Simulation summary

Formula  Space group  Method  Result
orthorhombic TlTm<sub>2</sub>CuS<sub>4</sub>  Cmcm  r2SCAN shifted to the HSE06 gap  RI (long-wavelength limit) 2.57; electronic dielectric constant 6.61; RI at 589 nm 2.75; static electronic birefringence 0.050; birefringence value (Δn) at λ = 589 nm 0.066; direct absorption onset at α = 1 μm⁻¹ 2.33 eV
K3Sc2SbTe6  C2/m  r2SCAN+rVV10 shifted to the HSE06 gap  RI (long-wavelength limit) 2.88; electronic dielectric constant 8.31; RI at 589 nm 3.65; static electronic birefringence 0.387; birefringence value (Δn) at λ = 589 nm 1.047; direct absorption onset at α = 1 μm⁻¹ 2.29 eV
Rb2HfSb2O6  C2/m  r2SCAN+rVV10 shifted to the HSE06 gap  RI (long-wavelength limit) 1.86; electronic dielectric constant 3.45; RI at 589 nm 1.91; static electronic birefringence 0.091; birefringence value (Δn) at λ = 589 nm 0.107; V<sub>d</sub> 24
monoclinic BaMn(PO<sub>4</sub>)F<sub>2</sub>  P2<sub>1</sub>/c  r2SCAN+U shifted to the HSE06 gap  RI (long-wavelength limit) 1.73; electronic dielectric constant 2.99; RI at 589 nm 1.76; static electronic birefringence 0.152; birefringence value (Δn) at λ = 589 nm 0.181; V<sub>d</sub> 30
hexagonal monostrontium ruthenate (SrRuO<sub>3</sub>)  P6<sub>3</sub>mc  r2SCAN shifted to the HSE06 gap  RI (long-wavelength limit) 2.72; electronic dielectric constant 7.43; static electronic birefringence 1.511; birefringence value (Δn) at λ = 589 nm 1.528; direct absorption onset at α = 1 μm⁻¹ 1.91 eV; computed excess of the optical onset over the energy gap 0.61 eV
NaLi2MnBr6  P1  r2SCAN+U+rVV10 shifted to the HSE06 gap  RI (long-wavelength limit) 2.20; electronic dielectric constant 4.84; RI at 589 nm 1.91; static electronic birefringence 0.516; birefringence value (Δn) at λ = 589 nm 0.326; direct absorption onset at α = 1 μm⁻¹ 1.21 eV
monoclinic Ag<sub>2</sub>CrV<sub>2</sub>S<sub>6</sub>  C2/m  r2SCAN shifted to the HSE06 gap  RI (long-wavelength limit) 3.52; electronic dielectric constant 12.4; RI at 589 nm 2.77; static electronic birefringence 1.199; birefringence value (Δn) at λ = 589 nm 1.365; direct absorption onset at α = 1 μm⁻¹ 1.04 eV
rhombohedral Ra<sub>4</sub>Mn<sub>3</sub>AmO<sub>12</sub>  R-3m  r2SCAN+U shifted to the HSE06 gap  RI (long-wavelength limit) 2.24; electronic dielectric constant 5.01; RI at 589 nm 2.34; static electronic birefringence 0.135; birefringence value (Δn) at λ = 589 nm 0.191; V<sub>d</sub> 14
monoclinic As<sub>2</sub>O<sub>2</sub>Cl<sub>6</sub>  P2<sub>1</sub>/c  r2SCAN+rVV10 shifted to the HSE06 gap  RI (long-wavelength limit) 1.83; electronic dielectric constant 3.36; RI at 589 nm 1.87; static electronic birefringence 0.058; birefringence value (Δn) at λ = 589 nm 0.068; V<sub>d</sub> 28
cubic AuInCr<sub>4</sub>S<sub>8</sub>  F-43m  r2SCAN shifted to the HSE06 gap  RI (long-wavelength limit) 3.04; electronic dielectric constant 9.25; RI at 589 nm 3.77; direct absorption onset at α = 1 μm⁻¹ 1.04 eV; computed excess of the optical onset over the energy gap 0.09 eV; direct absorption onset at α = 10 μm⁻¹ 2.24 eV
monoclinic K<sub>3</sub>Bi<sub>2</sub>ScSe<sub>6</sub>  C2/m  r2SCAN+rVV10 shifted to the HSE06 gap  RI (long-wavelength limit) 2.80; electronic dielectric constant 7.86; RI at 589 nm 3.23; static electronic birefringence 0.357; birefringence value (Δn) at λ = 589 nm 0.639; direct absorption onset at α = 1 μm⁻¹ 2.75 eV
triclinic NaMg<sub>2</sub>(SO<sub>3</sub>)<sub>2</sub>(OH)·H<sub>2</sub>O  P-1  r2SCAN+rVV10 shifted to the HSE06 gap  RI (long-wavelength limit) 1.61; electronic dielectric constant 2.60; RI at 589 nm 1.63; static electronic birefringence 0.086; birefringence value (Δn) at λ = 589 nm 0.091; V<sub>d</sub> 59
monoclinic KCrUO<sub>6</sub>  P2<sub>1</sub>/c  r2SCAN+U shifted to the HSE06 gap  RI (long-wavelength limit) 1.95; electronic dielectric constant 3.80; RI at 589 nm 2.01; static electronic birefringence 0.113; birefringence value (Δn) at λ = 589 nm 0.101; V<sub>d</sub> 20
triclinic RbCuAuBr<sub>6</sub>  P1  r2SCAN+rVV10 shifted to the HSE06 gap  RI (long-wavelength limit) 2.21; electronic dielectric constant 4.90; RI at 589 nm 2.86; static electronic birefringence 0.722; birefringence value (Δn) at λ = 589 nm 1.672; direct absorption onset at α = 1 μm⁻¹ 2.04 eV
orthorhombic sodium tantalum oxide (NaTaO<sub>3</sub>)  Cmcm  r2SCAN shifted to the HSE06 gap  RI (long-wavelength limit) 2.07; electronic dielectric constant 4.30; RI at 589 nm 2.14; static electronic birefringence 0.003; birefringence value (Δn) at λ = 589 nm 0.003; V<sub>d</sub> 24
double perovskite Sr<sub>2</sub>HoSbO<sub>6</sub>  -  r2SCAN shifted to the HSE06 gap  RI (long-wavelength limit) 1.87; electronic dielectric constant 3.50; RI at 589 nm 1.90; static electronic birefringence 0.009; birefringence value (Δn) at λ = 589 nm 0.010; V<sub>d</sub> 49